Calculated properties

Compound & Case & Theory & Remark & Potential energy change ΔV at 180.4 fs along the trajectory [eV] & Potential energy change ΔV at 516.4 fs along the trajectory [eV] \\
\hline
Si(100)-(2×1), with one Br on each dimer atom & one impact of a neutral 15 eV Ar atom, incident along the normal, on a line that passes 0.93 Å from Br 2.1 Å above the top and 0.70 Å from Si at the top, slab at 0 K, depths below the host's highest atom, negative above it & r2SCAN molecular dynamics & one trajectory, not a mean & 7.17 & 6.25 \\